Compound, Case, Functional, Result
P adsorbed on Si-terminated Mo₃Si(110), "1.5 P atoms/nm², most stable site", rev-vdW-DF2, height of P above the clean surface's top atoms 1.35 Å; distance from P to the nearest Si 2.46 Å; distance from P to the nearest Mo 2.49 Å; Bader charge of P -0.64 e
atomic P on the FM Ni(100) surface, "1.8 P atoms/nm², most stable site", rev-vdW-DF2, height of P above the clean surface's top atoms 1.29 Å; distance from P to the nearest Ni 2.18 Å; Bader charge of P -0.09 e; change in the slab's magnetic moment -1.6 μB
P on one Ti site 4.2 Å below the TiN(100) surface, -, rev-vdW-DF2, height of P above the clean surface's top atoms -4.49 Å; displacement of P from the lattice site 0.32 Å; distance from P to the nearest N 1.76 Å; Bader charge of P 1.99 e; largest displacement of a host atom 0.19 Å